Within PBEsol at r2SCAN's lattice, Al on In's site next to Mo on In's site in bixbyite In2O3 [Ia-3] (charge +3, C1 symmetry, local vibrational mode: the 2nd highest of 3 found about its light atoms, mostly of atoms other than the defect's Al, in a phonon gap) (remark: its lab check passed, but had no case like this; the structure may be metastable in r2SCAN; further local modes may be missing) is found to have a harmonic vibrational frequency of 271 cm-1.
Within DD-r2SCAN, Pt on Zr's site in monoclinic ZrO2 [P21/c] (net spin 2 μB at charge +2 and 1 μB at charge +1) (remark: the same atoms are lower as another defect; the carrier changes its orbital on the way; the host also self-traps holes; such barriers missed their lab check, and real ones can be far lower) is found to have a nonradiative hole capture barrier in the Marcus approximation, charge state +1 before capture of 0.01 eV.